α-TeO2 (P41212), at 600 K; r2SCAN meta-GGA; lattice heat conductivity 1.8 W m-1 K-1; phonon thermal conductivity of the isotopically pure crystal 1.8 W m-1 K-1; lattice thermal conductivity of a polycrystal with 100 nm grains 1.7 W m-1 K-1; lattice thermal diffusivity 0.71 mm²/s; CV/V 2.57 MJ/(m³ K); heat-capacity-weighted anharmonic linewidth (% of frequency) 6.8